Computed values

* BeCH4Br2 (Aem2): the Bethe-Salpeter equation for an X-ray absorption spectrum (on r2SCAN's bands) cross-section at the first peak of the Be K edge by the Bethe-Salpeter equation 29.6 Mb